Calculated properties

Crystal	Space group	Case	Method	¹⁴N HFC principal value Aii (lowest in magnitude) [MHz]	Intermediate-magnitude principal value of the ¹⁴N hyperfine tensor [MHz]	Principal ¹⁴N hyperfine coupling constant of largest magnitude [MHz]	Core-polarization contribution to the ¹⁴N isotropic hyperfine coupling constant [MHz]
aluminum nitride	-	complex of a Be substitutional on Al and a Li substitutional on Al, charge -1, spin 1, about C1 symmetry, nucleus: N with 1 Be at 1.78 Å, 2 Al at 1.89 to 1.91 Å and 1 Li at 2.18 Å, with the most spin	hybrid DFT (HSE06)	-7.41	-7.86	46.1	-17.8
wurtzite GaN	P63mc	interstitial Mo, charge +2, spin 1, about Cs symmetry, nucleus: N with 3 Ga at 1.93 to 1.96 Å and 1 Mo at 2.08 Å, 2.08 Å from the atom with the most spin	hybrid DFT (HSE06)	2.83	-2.84	2.87	-3.32